Compound & Symmetry & Functional & Result \\
\hline
Zn$_{4}$Ta$_{2}$O$_{9}$ & P$\bar{3}$c1 & DFT (r2SCAN) & average Bader volume of Zn 9.0 Å³; average Bader volume of Ta 9.3 Å³; average Bader volume of O 12.2 Å³ \\
Ti$_{5}$MoRh$_{4}$ & P4/mmm & DFT (r2SCAN) & main component V$_{zz}$ of the EFG tensor at Mo 10.1 ×10²¹ V/m²; EFG asymmetry parameter η at the Mo site 0.00; Mo quadrupolar coupling constant C$_{Q}$ (absolute value) 5.37 MHz; highest NQR transition frequency for Mo 1.61 MHz \\
LiHSO$_{4}$ & P2$_{1}$/c & r2SCAN+rVV10 & effective mass of holes at 13° to the bc-plane normal 5.6 m₀; hole band mass in a direction inclined at 13° to [001] 14 m₀; b-axis hole mass m$_{h}$,b 27 m₀ \\
BaFeC & P4/nmm & r2SCAN+rVV10 & main component V$_{zz}$ of the EFG tensor at C 1.37 ×10²¹ V/m²; EFG asymmetry parameter η at the C site 0.00 \\
Sr$_{5}$As$_{2}$P$_{6}$ & C2/m & r2SCAN+rVV10 shifted to the HSE06 gap & refractive index n for 589 nm light polarised at 43° to the c axis 3.57; refractive index along the b axis at 589 nm 3.59; RI at 589 nm (vibration direction 26° from a) 3.73 \\
Sr$_{2}$AgIn$_{4}$Ga$_{3}$ & P$\bar{4}$m2 & DFT (r2SCAN) & ε$_{1}$ at 633 nm -5.4; optical dielectric constant (imaginary part, 633 nm) 30 \\
K$_{2}$AsTe$_{2}$ & Pnma & r2SCAN+rVV10 shifted to the HSE06 gap & calculated offset of the absorption onset above the band gap 0.10 eV; photon energy at which the direct absorption coefficient reaches 10 μm⁻¹ 2.72 eV; absorption coefficient at 589 nm from direct transitions 5.7 per μm; limiting efficiency of a 0.5-micrometre-thick solar cell based on the direct absorption spectrum 25.2 % \\
RhIrCuSi & F-43m & DFT (r2SCAN) & rhodium 4d occupation number per atom 8.5; centroid of the occupied Rh 4d PDOS (E$_{F}$ = 0) -3.11 eV; iridium 5d occupation number per atom 8.2; centroid of the occupied Ir 5d PDOS (E$_{F}$ = 0) -3.43 eV; copper 3d occupation number per atom 9.7; centroid of the occupied Cu 3d PDOS (E$_{F}$ = 0) -2.74 eV \\
NaSmCoWO6 & P21 & r2SCAN+U & hole band mass in a direction inclined at 17° to [001] 3.0 m₀; b-axis hole mass m$_{h}$,b 7.3 m₀; effective mass of holes at 17° to the bc-plane normal 13 m₀ \\
C$_{6}$H$_{6}$CdINO$_{3}$ & P$\bar{1}$ & r2SCAN+rVV10 & B/G ratio 2.56; longitudinal wave velocity 3.08 km/s; transverse sound velocity 1.56 km/s; average acoustic velocity 1.75 km/s; Debye temperature θ$_{D}$ 224 K; minimal lattice thermal conductivity (k$_{min}$) 0.64 W m⁻¹ K⁻¹ \\
Ni$_{2}$Pt$_{3}$Au & P4/mmm & DFT (r2SCAN) & interband ε$_{2}$ averaged over 800–2500 nm 48 \\
Sc$_{4}$Zn$_{3}$Al & R$\bar{3}$m & DFT (r2SCAN) & volume-normalized absorption cross section of a small nanosphere in water (400–700 nm) 16 μm²/μm³; volume-normalized absorption cross section of a small nanosphere in water (700–1350 nm) 4.5 μm²/μm³ \\
Ca2CuZn & P4/mmm & DFT (r2SCAN) & DOS(E$_{F}$) 0.74 per eV per atom \\
CsRb3Cu2As2 & Pm & r2SCAN+rVV10 & conduction-band effective mass 0.39 m₀ \\
RuV$_{3}$S$_{6}$ & P$\bar{1}$ & DFT (r2SCAN) & ρλ product along the least favorable axis 178 ×10⁻¹⁶ Ω m²; transport spin polarization P$_{t}$ 95 % \\
UIClF & R3m & r2SCAN+rVV10 & Cl quadrupolar coupling constant C$_{Q}$ (absolute value) 0.250 MHz; highest NQR transition frequency for Cl 0.126 MHz; main component V$_{zz}$ of the EFG tensor at F -4.28 ×10²¹ V/m²; EFG asymmetry parameter η at the F site 0.01 \\